formula  space group  theory  formation energy per atom [eV per atom]
cubic ruthenium palladium antimonide RuPdSb  F-43m, No. 216  AM05  -0.03
Ti5MoCu2  I4/mmm  DFT (PBEsol)  -0.07